Computed values

Task: estimate the HSEsol result for the (100) face of In2AsSb [C2/m] (film thickness 13.5 Å) (remark: doubtful: it includes the strain energy of another functional's geometry).
Answer: surface energy 0.7 J/m^2

Q: What does DFT (r2SCAN) give for the neutral Ag_Co defect in Ti4CoAg [P4/mmm] (pure-element reservoirs, 24-atom supercell)?
A: The E_f is 1.5 eV.

Task: estimate the optB88-vdW result for the neutral V_Pd defect in YPd2Al3 [P6/mmm] (54-atom supercell).
Answer: density of electronic states g(E) within roughly 0.4 eV on either side of the Fermi level 0.434 states/eV per atom

Q: What does vdW-DF-cx give for CsCuAs [C2/m]?
A: The density of electronic states g(E) within roughly 0.2 eV on either side of the Fermi level is 0.676 states/eV per atom.